| Crystal | Symmetry | System | Theory | Remark | Calculated band gap Eg [eV] | experiment |
|---|---|---|---|---|---|---|
| SnY2N | R-3m | - | HSE06 | - | 0.0 | - |
| Ti5InBi2 | I4/mcm | (101) surface, 12.0 Å film | r²SCAN | - | 0.0 | - |
| Cu2Sb2SeSTe2 | P2/m | - | r²SCAN+D3(BJ) | - | 0.5 | - |
| Ag3LiCl4(1 0 0) slab | I-42m | film 11.6 angstroms in thickness | HSE06 | - | 3.5 | - |
| PdRh2 | P-3m1 | - | r²SCAN | - | 0.0 | - |
| Zn2PdBa(0 0 1) slab | Cmcm | film 11.3 angstroms in thickness | PBEsol | - | 0.0 | - |
| ZnCoHfSc | P4mm | - | HSE06 | - | 0.0 | - |
| GaPt3 | - | (101) slab, t ≈ 9 Å, outermost Pt atoms replaced with Ni | HSE06 | - | 0.0 | - |
| PtSnS4 | P2/m | - | rVV10 | - | 0.7 | - |
| SnPd2Se3 | P-3m1 | - | HISS | - | 0.0 | - |
| LiBSe2 | I-42d | - | RS-DDH | - | 3.1 | - |
| Cu3Cd2Si | P63/mmc | - | HSE03 | - | 0.0 | - |
| YLiF4(1 0 1) slab | I41/a | film 9.3 angstroms in thickness | HSE06 | doubtful: the cell's symmetry or starting geometry may have kept it from a lower structure | 8.4 | bulk YLiF4 (I41/a): band gap = 10.48 eV |
| LaY3In2 | - | (110) film, about 9 Å thick ({10-10} on the underlying hexagonal axes), with Ga for the outermost In | PBEsol | - | 0.0 | - |
| Pb5S2Se3(1 0 0) slab | Immm | film 8.5 angstroms in thickness | LDA | - | 1.1 | - |
| AgAuTa(1 1 0) slab | P4/nmm | film 8.1 angstroms in thickness | HISS | - | 0.0 | - |
| In6Mg5Sr(0 1 0) slab | Cmmm | film 14.2 angstroms in thickness | r²SCAN | - | 0.0 | - |
| GaZr2(10-10) slab | P63/mmc | film 4.2 angstroms in thickness | HSE06 | - | 0.0 | bulk GaZr2 (C16, I4/mcm): band gap = 0 eV (a metal, no gap) |
| Sc2InSe | R-3m | (11-20) surface, 5.4 Å film | HISS | - | 0.0 | - |
| Mn2Fe3Al3 | Immm | (010) surface, 7.9 Å film | HSE06 | - | 0.0 | - |
| RbCsBr2F2 | I4mm | - | HSE06 | - | 3.8 | - |
| FeP | C2/m | - | HSE06 | - | 0.0 | - |
| AlNiCoRu | - | (100) slab, t ≈ 7 Å, outermost Al atoms replaced with Ir | r²SCAN | - | 0.0 | - |
| Ni2LaSbN | Cmcm | - | MGGAC | - | 0.0 | - |